Simulation summary

monoclinic ReMo3S5Se3 [Pm] by GFN1-xTB (tight binding) (remark: doubtful: it relaxed to a cell whose proportions differ from the given one's by over 8%) → electronic DOS in a window of about ±0.4 eV centered on the Fermi energy 0.237 states/eV per atom
ScB3P4 [Amm2] by LDA → electronic DOS in a window of about ±0.4 eV centered on the Fermi energy 0.246 states/eV per atom
monoclinic Mo3NbS3Se2Te3 [Pm] by optB88-vdW (remark: doubtful) → electronic DOS in a window of about ±0.4 eV centered on the Fermi energy 0.299 states/eV per atom
spinel chromium(II,III) oxide [Fd-3m], 8 GPa by rev-vdW-DF2 → electronic DOS in a window of about ±0.4 eV centered on the Fermi energy 0.377 states/eV per atom, spin polarization ratio near the Fermi energy -88.52 %, highest spin moment of any atom 3.062 Bohr magnetons
orthorhombic Ti8CN3 [C222], 8 GPa by PBEsol → electronic DOS in a window of about ±0.4 eV centered on the Fermi energy 0.493 states/eV per atom
Fe3TlTe3 [P63/m] by LDA → electronic DOS in a window of about ±0.4 eV centered on the Fermi energy 0.721 states/eV per atom, spin polarization ratio near the Fermi energy 37.63 %, highest spin moment of any atom 2.009 Bohr magnetons
trigonal Zr3HfN4 [P-3m1], P-3m1-type order, 12% pairs of dissimilar atoms by WC → electronic DOS in a window of about ±0.4 eV centered on the Fermi energy 0.274 states/eV per atom
trigonal Ti5HfN6 [P-31m] by LDA → electronic DOS in a window of about ±0.4 eV centered on the Fermi energy 0.485 states/eV per atom